Relaxed structures from a DFT study of interstitial Ni at the Ga core of the Lomer edge dislocation in GaAs (F-43m)

They can include metastable forms and reference structures, such as a clean host or a free molecule. Learned potentials proposed many of the starting structures, and made any amorphous part.

The defect in the dipole's cell (As280Ga280Ni, charge +1, net moment 1 μB), relaxed in r2SCAN:
561
Lattice="19.9079 -20.1493 -2.0116 19.9108 20.1493 1.9971 0 0 16.0337" pbc="T T T"
Ga 19.935 -18.015 -0.012
As 22.029 -16.565 0
As 18.067 -16.514 -0.006
Ga 24.439 -12.286 0.005
Ga 20.443 -12.25 -0.003
Ga 16.545 -12.138 -0.005
Ga 12.631 -11.976 -0.006
As 26.516 -10.887 -0.001
As 18.533 -10.754 -0.004
As 22.458 -10.817 -0.002
As 10.615 -10.67 -0.007
As 14.636 -10.673 -0.006
Ga 8.631 -6.678 -0.011
Ga 12.593 -6.664 -0.005
Ga 16.494 -6.559 -0.005
Ga 20.368 -6.476 -0.005
Ga 24.377 -6.469 -0.005
Ga 28.465 -6.379 -0.007
Ga 32.575 -6.38 -0.011
As 10.604 -5.352 -0.006
As 6.72 -5.232 -0.019
As 14.499 -5.216 -0.004
As 18.355 -5.037 -0.006
As 22.318 -5.028 -0.006
As 26.355 -4.976 -0.007
As 34.685 -4.979 -0.014
As 30.52 -4.856 -0.01
Ga 9.404 -1.226 -0.021
Ga 11.838 -1.231 -0.006
Ga 1.5 -0.768 -0.034
Ga 5.563 -0.804 -0.003
Ga 15.686 -0.821 -0.01
Ga 19.697 -0.744 -0.008
Ga 23.73 -0.7 -0.008
Ga 37.305 -0.706 -0.016
Ga 27.819 -0.621 -0.01
Ga 33.223 -0.623 -0.013
As 5.061 -2.272 1.943
Ga 3.954 2.032 1.927
As 19.537 -19.408 1.999
Ga 18.295 -15.095 1.998
Ga 22.278 -15.14 2.01
As 20.339 -13.679 1.998
As 24.368 -13.744 2.006
As 16.479 -13.518 1.998
Ga 18.53 -9.358 1.999
Ga 22.456 -9.368 2.001
Ga 26.502 -9.393 2.002
Ga 30.525 -9.399 1.998
Ga 10.614 -9.329 1.997
Ga 14.624 -9.326 1.998
As 8.602 -8.016 1.995
As 12.618 -8.008 1.997
As 16.577 -7.93 1.998
As 20.472 -7.901 1.999
As 24.465 -7.93 2
As 28.511 -7.876 1.998
Ga 10.595 -4.016 1.996
Ga 6.832 -3.884 1.989
Ga 14.378 -3.853 2
Ga 18.158 -3.624 1.997
Ga 22.129 -3.597 1.998
Ga 26.218 -3.521 1.997
Ga 34.813 -3.527 1.991
Ga 30.516 -3.363 1.995
As 8.754 -2.497 1.981
As 12.422 -2.504 2.003
As 16.107 -2.21 1.997
As 20.047 -2.149 1.997
As 24.058 -2.119 1.997
As 36.974 -2.125 1.988
As 28.221 -2.024 1.995
As 32.817 -2.025 1.992
Ga 13.105 1.924 1.99
Ga 8.431 1.98 1.959
Ga 17.2 2.099 1.995
Ga 21.201 2.144 1.995
Ga 25.134 2.204 1.995
Ga 35.916 2.204 1.989
Ga 28.794 2.682 1.992
Ga 32.258 2.682 1.991
As 10.748 3.172 1.976
As 15.029 3.478 1.997
As 19.113 3.585 1.996
As 23.075 3.636 1.995
As 26.772 3.933 1.992
As 34.28 3.935 1.991
As 30.527 4.279 1.991
Ga 8.61 7.721 2.011
Ga 12.644 7.73 1.998
Ga 16.714 7.865 1.995
Ga 20.705 7.896 1.993
Ga 24.598 8.005 1.991
Ga 28.513 8.171 1.991
As 10.622 9.246 2.004
As 14.637 9.27 1.997
As 18.691 9.334 1.993
As 22.611 9.393 1.989
As 26.504 9.47 1.989
Ga 24.64 13.572 1.982
Ga 16.75 13.67 1.993
Ga 20.755 13.651 1.981
As 18.808 15.105 1.984
As 22.768 15.081 1.962
As 6.346 3.391 2.108
Ni 5.647 1.335 3.423
Ga 19.957 -18.005 4.007
As 22.051 -16.555 4.016
As 18.078 -16.515 3.999
Ga 24.44 -12.282 4.011
Ga 20.443 -12.249 4.003
Ga 16.545 -12.138 4.002
Ga 12.631 -11.976 4.001
As 26.518 -10.883 4.008
As 18.533 -10.754 4.002
As 22.458 -10.815 4.005
As 10.614 -10.671 4.001
As 14.636 -10.674 4.001
Ga 8.627 -6.678 4
Ga 12.592 -6.663 4
Ga 16.495 -6.56 4.001
Ga 20.367 -6.476 4.003
Ga 24.377 -6.469 4.003
Ga 28.465 -6.379 4.003
Ga 32.574 -6.38 3.999
As 10.599 -5.351 3.998
As 6.713 -5.229 3.999
As 14.499 -5.217 4
As 18.354 -5.036 4.002
As 22.317 -5.028 4.002
As 26.354 -4.976 4.001
As 34.685 -4.979 3.997
As 30.52 -4.856 4
Ga 9.339 -1.248 3.992
Ga 11.804 -1.214 3.996
Ga 5.373 -0.96 3.961
Ga 1.423 -0.855 3.992
Ga 15.675 -0.819 4.001
Ga 19.693 -0.744 4.001
Ga 23.729 -0.7 4.001
Ga 37.299 -0.709 3.995
Ga 27.819 -0.622 3.999
Ga 33.221 -0.624 3.996
As 13.476 0.536 4
As 7.855 0.712 3.969
As 17.556 0.695 4
As 21.588 0.743 4
As 25.624 0.815 4
As 35.418 0.818 3.995
As 29.282 1.344 3.997
As 31.767 1.345 3.996
Ga 10.661 4.665 4.013
Ga 6.448 4.928 4.041
Ga 14.85 4.915 4.003
Ga 18.894 5.007 4
Ga 22.856 5.051 3.998
Ga 26.683 5.305 3.996
Ga 34.375 5.307 3.995
Ga 30.529 5.578 3.995
As 8.615 6.232 4.025
As 12.679 6.234 4.007
As 16.808 6.416 4.002
As 20.82 6.476 3.998
As 24.669 6.63 3.995
As 28.519 6.837 3.995
As 32.538 6.839 3.995
Ga 14.64 10.756 4.003
Ga 18.682 10.775 3.998
Ga 22.608 10.782 3.994
Ga 26.513 10.812 3.994
As 16.674 12.216 4
As 20.665 12.241 3.993
As 24.56 12.21 3.99
As 12.629 12.274 4.006
Ga 18.973 16.524 3.99
Ga 22.937 16.46 3.97
As 21.061 17.955 3.958
As 3.512 0.722 4.102
As 19.551 -19.403 6.007
Ga 18.292 -15.095 6.005
Ga 22.26 -15.126 6.02
As 20.326 -13.668 6.01
As 24.35 -13.729 6.02
As 16.476 -13.517 6.005
Ga 18.53 -9.359 6.006
Ga 22.456 -9.367 6.009
Ga 26.501 -9.392 6.011
Ga 30.526 -9.396 6.011
Ga 10.614 -9.329 6.004
Ga 14.624 -9.326 6.004
As 8.601 -8.016 6.005
As 12.617 -8.007 6.002
As 16.576 -7.93 6.005
As 20.471 -7.901 6.007
As 24.464 -7.93 6.009
As 28.511 -7.875 6.008
Ga 10.597 -4.014 5.997
Ga 6.835 -3.871 5.999
Ga 14.377 -3.851 5.999
Ga 18.159 -3.625 6.006
Ga 22.13 -3.597 6.006
Ga 26.218 -3.521 6.005
Ga 34.816 -3.526 6.001
Ga 30.517 -3.363 6.004
As 8.759 -2.489 6.011
As 12.422 -2.499 5.995
As 5.089 -2.221 6.023
As 16.108 -2.21 6.005
As 20.048 -2.149 6.006
As 24.058 -2.119 6.005
As 36.979 -2.124 6.001
As 28.221 -2.025 6.004
As 32.819 -2.025 6.002
Ga 13.074 1.918 6.011
Ga 8.286 1.988 6.024
Ga 17.19 2.098 6.005
Ga 21.197 2.144 6.004
Ga 25.132 2.204 6.003
Ga 35.923 2.205 5.999
Ga 28.794 2.682 6.001
Ga 32.261 2.682 6
As 10.671 3.153 6.027
As 6.278 3.486 6.045
As 15.009 3.473 6.008
As 19.105 3.584 6.004
As 23.072 3.635 6.003
As 26.772 3.932 6
As 34.284 3.934 5.999
As 30.528 4.278 6
Ga 8.616 7.733 6.028
Ga 12.645 7.731 6.015
Ga 16.715 7.866 6.007
Ga 20.704 7.896 6.003
Ga 24.597 8.005 6
Ga 28.512 8.17 5.999
As 10.627 9.253 6.019
As 14.638 9.271 6.01
As 18.691 9.334 6.005
As 22.611 9.393 6
As 26.503 9.469 5.998
Ga 24.634 13.572 5.997
Ga 16.751 13.671 6.006
Ga 20.756 13.655 6.001
As 18.809 15.108 6.004
As 22.769 15.091 5.997
Ga 4.083 2.134 6.071
Ga 19.95 -17.999 8.012
As 22.045 -16.561 8.015
As 18.071 -16.51 8.009
Ga 24.433 -12.276 8.023
Ga 20.437 -12.244 8.015
Ga 16.543 -12.138 8.009
Ga 12.63 -11.976 8.009
As 26.513 -10.881 8.018
As 18.529 -10.75 8.012
As 22.452 -10.812 8.017
As 10.614 -10.67 8.009
As 14.635 -10.673 8.008
Ga 8.629 -6.671 8.005
Ga 12.592 -6.663 8.004
Ga 16.494 -6.558 8.007
Ga 20.369 -6.478 8.012
Ga 24.377 -6.47 8.013
Ga 28.464 -6.379 8.012
Ga 32.575 -6.379 8.01
As 10.604 -5.348 8.002
As 6.717 -5.221 8.008
As 14.499 -5.214 8.004
As 18.355 -5.038 8.01
As 22.318 -5.029 8.011
As 26.354 -4.976 8.011
As 34.687 -4.978 8.007
As 30.521 -4.856 8.009
Ga 9.405 -1.223 8.017
Ga 11.838 -1.232 8.008
Ga 5.575 -0.792 8.011
Ga 15.684 -0.821 8.011
Ga 1.535 -0.739 8.018
Ga 19.695 -0.744 8.01
Ga 23.73 -0.7 8.009
Ga 37.315 -0.702 8.003
Ga 27.819 -0.621 8.008
Ga 33.227 -0.622 8.005
As 13.488 0.532 8.012
As 7.772 0.558 7.995
As 3.683 0.699 8.036
As 17.56 0.695 8.009
As 21.589 0.743 8.008
As 25.625 0.816 8.008
As 35.427 0.818 8.002
As 29.283 1.343 8.005
As 31.77 1.345 8.004
Ga 10.642 4.664 8.032
Ga 6.413 4.93 8.049
Ga 14.84 4.913 8.014
Ga 18.889 5.006 8.009
Ga 22.854 5.05 8.007
Ga 26.682 5.304 8.005
Ga 34.372 5.307 8.003
Ga 30.527 5.578 8.004
As 8.594 6.226 8.031
As 12.668 6.23 8.02
As 16.801 6.413 8.011
As 20.817 6.475 8.007
As 24.667 6.629 8.004
As 28.517 6.837 8.003
As 32.536 6.839 8.003
Ga 14.64 10.757 8.014
Ga 18.683 10.776 8.01
Ga 22.608 10.782 8.005
Ga 26.513 10.812 8.003
As 16.675 12.217 8.012
As 20.666 12.241 8.008
As 24.56 12.211 8.004
As 12.63 12.276 8.017
Ga 18.982 16.529 8.014
Ga 22.96 16.491 8.006
As 21.069 17.968 8.032
As 19.55 -19.405 10.012
Ga 18.288 -15.092 10.014
Ga 22.256 -15.136 10.019
As 20.326 -13.671 10.017
As 24.348 -13.739 10.025
As 16.473 -13.515 10.015
Ga 18.528 -9.357 10.016
Ga 22.457 -9.37 10.023
Ga 26.5 -9.394 10.022
Ga 30.521 -9.402 10.02
Ga 10.615 -9.326 10.012
Ga 14.623 -9.326 10.012
As 8.604 -8.011 10.011
As 12.619 -8.006 10.009
As 16.575 -7.927 10.013
As 20.472 -7.902 10.019
As 24.464 -7.931 10.019
As 28.51 -7.876 10.018
Ga 10.616 -4.023 10.012
Ga 6.848 -3.859 10.011
Ga 14.39 -3.859 10.013
Ga 18.164 -3.626 10.014
Ga 22.132 -3.597 10.015
Ga 26.22 -3.521 10.014
Ga 34.823 -3.522 10.009
Ga 30.519 -3.362 10.012
As 8.791 -2.505 10.011
As 12.442 -2.51 10.012
As 5.127 -2.205 10.004
As 16.115 -2.213 10.014
As 20.051 -2.149 10.014
As 24.06 -2.119 10.014
As 36.987 -2.119 10.007
As 28.222 -2.024 10.012
As 32.824 -2.024 10.009
Ga 8.196 1.922 10.017
Ga 13.057 1.913 10.016
Ga 4.06 2.11 10.034
Ga 17.185 2.098 10.013
Ga 21.195 2.144 10.012
Ga 25.131 2.204 10.012
Ga 35.921 2.207 10.007
Ga 28.794 2.681 10.009
Ga 32.26 2.682 10.008
As 10.625 3.116 10.019
As 6.247 3.473 10.042
As 14.998 3.469 10.015
As 19.101 3.583 10.013
As 23.071 3.635 10.011
As 26.771 3.931 10.009
As 34.282 3.934 10.008
As 30.527 4.278 10.008
Ga 8.604 7.727 10.035
Ga 12.64 7.728 10.024
Ga 16.712 7.865 10.015
Ga 20.704 7.896 10.011
Ga 24.597 8.004 10.009
Ga 28.512 8.17 10.007
As 10.62 9.247 10.027
As 14.634 9.269 10.019
As 18.69 9.333 10.014
As 22.611 9.392 10.009
As 26.504 9.469 10.007
Ga 24.64 13.578 10.007
Ga 16.754 13.674 10.017
Ga 20.764 13.663 10.011
As 18.813 15.11 10.019
As 22.778 15.1 10.014
Ga 19.942 -18.003 12.015
As 22.038 -16.566 12.019
As 18.068 -16.511 12.017
Ga 24.441 -12.296 12.035
Ga 20.439 -12.248 12.022
Ga 16.543 -12.137 12.019
Ga 12.631 -11.975 12.017
As 26.513 -10.889 12.028
As 18.531 -10.752 12.021
As 22.459 -10.823 12.029
As 10.615 -10.669 12.016
As 14.635 -10.671 12.018
Ga 8.634 -6.671 12.016
Ga 12.598 -6.669 12.017
Ga 16.498 -6.561 12.019
Ga 20.37 -6.477 12.021
Ga 24.378 -6.469 12.021
Ga 28.466 -6.378 12.02
Ga 32.578 -6.379 12.015
As 10.613 -5.356 12.016
As 6.726 -5.221 12.013
As 14.504 -5.22 12.018
As 18.357 -5.038 12.019
As 22.319 -5.029 12.02
As 26.356 -4.976 12.019
As 34.69 -4.977 12.012
As 30.522 -4.855 12.016
Ga 9.405 -1.233 12.015
Ga 11.839 -1.234 12.017
Ga 5.56 -0.818 12.015
Ga 15.684 -0.822 12.018
Ga 1.533 -0.743 12.015
Ga 19.696 -0.744 12.018
Ga 23.73 -0.7 12.017
Ga 37.316 -0.7 12.01
Ga 27.819 -0.621 12.016
Ga 33.227 -0.622 12.013
As 7.756 0.534 12.016
As 13.487 0.531 12.018
As 3.675 0.688 12.016
As 17.559 0.695 12.017
As 21.589 0.744 12.017
As 25.625 0.816 12.016
As 35.426 0.818 12.01
As 29.282 1.343 12.013
As 31.769 1.345 12.012
Ga 10.624 4.639 12.024
Ga 6.407 4.915 12.047
Ga 14.834 4.911 12.018
Ga 18.887 5.005 12.016
Ga 22.853 5.05 12.015
Ga 26.682 5.304 12.013
Ga 34.371 5.308 12.011
Ga 30.527 5.578 12.012
As 8.585 6.214 12.037
As 12.656 6.218 12.022
As 16.798 6.41 12.017
As 20.816 6.473 12.015
As 24.667 6.628 12.012
As 28.518 6.837 12.011
As 32.535 6.84 12.011
Ga 14.642 10.759 12.02
Ga 18.686 10.778 12.016
Ga 22.611 10.785 12.012
Ga 26.516 10.815 12.011
As 16.676 12.217 12.019
As 20.67 12.245 12.015
As 24.563 12.213 12.011
As 12.627 12.273 12.025
Ga 22.985 16.528 12.007
Ga 19.004 16.55 12.015
As 21.091 17.998 12.011
As 19.537 -19.409 14.017
Ga 18.288 -15.096 14.023
Ga 22.257 -15.143 14.021
As 24.356 -13.762 14.048
As 20.327 -13.675 14.027
As 16.475 -13.516 14.024
Ga 18.53 -9.358 14.025
Ga 22.457 -9.369 14.028
Ga 26.501 -9.394 14.028
Ga 30.525 -9.401 14.022
Ga 10.617 -9.329 14.021
Ga 14.625 -9.326 14.024
As 8.605 -8.016 14.018
As 12.62 -8.008 14.024
As 16.577 -7.929 14.025
As 20.472 -7.901 14.026
As 24.465 -7.931 14.026
As 28.511 -7.876 14.024
Ga 10.617 -4.023 14.021
Ga 6.846 -3.861 14.017
Ga 14.39 -3.859 14.022
Ga 18.164 -3.626 14.022
Ga 22.132 -3.597 14.023
Ga 26.22 -3.52 14.022
Ga 34.82 -3.523 14.016
Ga 30.519 -3.362 14.02
As 8.79 -2.506 14.018
As 12.442 -2.508 14.024
As 5.126 -2.207 14.024
As 16.115 -2.213 14.021
As 20.052 -2.149 14.022
As 24.06 -2.118 14.022
As 36.983 -2.122 14.012
As 28.222 -2.024 14.02
As 32.822 -2.025 14.017
Ga 8.201 1.908 14.021
Ga 13.06 1.912 14.022
Ga 4.045 2.098 14.006
Ga 17.187 2.097 14.021
Ga 21.196 2.143 14.021
Ga 25.132 2.204 14.02
Ga 35.918 2.206 14.015
Ga 28.793 2.682 14.017
Ga 32.258 2.682 14.016
As 10.629 3.114 14.025
As 6.24 3.448 14.044
As 15 3.468 14.022
As 19.103 3.583 14.021
As 23.071 3.635 14.02
As 26.771 3.932 14.017
As 34.28 3.935 14.016
As 30.526 4.279 14.016
Ga 8.597 7.71 14.046
Ga 12.643 7.732 14.019
Ga 16.712 7.864 14.019
Ga 20.704 7.895 14.018
Ga 24.599 8.004 14.015
Ga 28.514 8.17 14.015
As 10.615 9.239 14.035
As 14.636 9.271 14.02
As 18.69 9.332 14.017
As 22.612 9.391 14.014
As 26.506 9.468 14.013
Ga 24.645 13.584 14.012
Ga 16.758 13.676 14.02
Ga 20.773 13.673 14.015
As 18.818 15.115 14.014
As 22.789 15.113 14.01
As 13.493 0.53 16.024
As 7.774 0.561 16.047
As 3.638 0.652 15.976
As 17.562 0.694 16.025
As 21.59 0.743 16.025
As 25.625 0.816 16.025
As 35.42 0.817 16.018
As 29.282 1.344 16.022
As 31.768 1.345 16.02
Ga 10.661 4.67 16.007
Ga 14.846 4.914 16.022
Ga 18.892 5.006 16.024
Ga 22.856 5.05 16.023
Ga 26.683 5.305 16.021
Ga 34.371 5.308 16.02
Ga 30.528 5.579 16.02
As 12.678 6.237 16.019
As 16.805 6.415 16.024
As 20.819 6.475 16.023
As 24.668 6.629 16.02
As 28.518 6.838 16.02
As 32.536 6.841 16.019
Ga 14.64 10.756 16.025
Ga 18.683 10.774 16.019
Ga 22.61 10.783 16.017
Ga 26.517 10.812 16.017
As 16.675 12.215 16.022
As 20.666 12.239 16.011
As 24.563 12.209 16.012
As 12.628 12.274 16.03
Ga 18.995 16.54 16.017
Ga 22.983 16.525 16.014
As 21.079 17.982 16.002
Ga 6.401 4.86 16.066
As 8.582 6.193 16.054
